DFT results

r2SCAN on HSE06 geometries predicts that a complex of a vacant oxygen site and a niobium substitutional on hafnium in monoclinic HfO2 (P2_1/c) (charge 0, spin 1/2, on the O site with 4 Hf at a mean 2.20 Å, about C1 symmetry, nucleus: O with 1 Nb at 2.04 Å and 2 Hf at 2.05 to 2.11 Å, 2.04 Å from the atom with the most spin) (remark: the sign means little, as η is near 1) has a quadrupole coupling eQVzz/h of ¹⁷O of 1.43 MHz.
r2SCAN+rVV10 predicts that the band of the C-H stretch of CH2 bonded to C and N (the 2nd highest in wavenumber of 3 such; one mode per cell) at the reacting site after the step O-H* + SiMe3(NC4H8) → O-SiMe2(NC4H8)* + CH4 on α-cristobalite SiO2(101) slab bearing 4.9 single silanols (≡Si-OH) per square nanometer of surface (simulation cell of 1.6 nm²) (remark: the product may have lower forms) has a mean length of the stretching bonds of 1.093 Å and a Cartesian force constant between the bond's two atoms (along the bond) of 29.9 eV/Å².